First-principles data

Task: estimate the r²SCAN+rVV10 result for the (100) cubic antiperovskite PbSr3O surface.
Answer: surface energy γ 0.94 J m-2

Task: estimate the r²SCAN result for the (10-12) hexagonal Sc4P3Te surface [P63/mmc, No. 194].
Answer: surface energy γ 1.25 J m-2

Q: What does r²SCAN give for the (10-14) surface of Cs2GeTe3O12 [R-3m]?
A: The surface energy γ is 1.06 J m-2.

Q: What does r²SCAN+rVV10 give for the (110) orthorhombic AlY3Se6 surface [Cmc21, No. 36]?
A: The surface energy γ is 0.66 J m-2.

Task: estimate the r²SCAN result for the (013) triclinic Nb5Ta4Ti2 surface [P-1, No. 2].
Answer: surface energy γ 2.44 J m-2

Task: estimate the r²SCAN+rVV10 result for the (110) orthorhombic BiSc4S2 surface [Cmcm, No. 63].
Answer: surface energy γ 1.14 J m-2

Q: What does r²SCAN give for the (001) monoclinic LaAsO3 surface [P21/m, No. 11]?
A: The surface energy γ is 0.55 J m-2.

Task: estimate the r²SCAN result for the (110) tetragonal Al3Fe4Ge surface [P4/mmm, No. 123].
Answer: surface energy γ 1.26 J m-2